First-principles data

The band of the symmetric C-H stretch of CH3 bonded to C (3 modes per cell) at the reacting site after the step O-H* + Hf(OEt)4 → O-Hf(OEt)3* + EtOH on α-cristobalite SiO₂(101) surface with 4.9 single silanol groups per nm² (simulation cell of 1.6 nm²) was studied in rev-vdW-DF2 (remark: the product may have lower forms), where its mean length of the stretching bonds equals 1.103 Å.

Within rev-vdW-DF2, the band of the Si-H stretch of SiH bonded to Ge and two Si (one mode per cell) beside the reacting site before the step SiH2Cl2(g) → SiH2Cl* + Cl* (at two bonded surface atoms (bare Ge and bare Ge)) on (110)-oriented silicon with hydrogen surface termination outside the reaction site (simulation cell of 1.3 nm²) is found to have a mean length of the stretching bonds of 1.511 Å.

The band of the antisymmetric C-H stretch of CH3 bonded to N (the highest in wavenumber of 3 such; one mode per cell) at the reacting site after the step SiMe3(NMe2) → SiMe3* + NMe2* on bare beta-Si₃N₄ (0001) (simulation cell of 1.5 nm²) was studied in r2SCAN+rVV10 (remark: the product may have lower forms), where its mean length of the stretching bonds equals 1.088 Å and its Cartesian force constant between the bond's two atoms (along the bond) equals 30.7 eV/Å².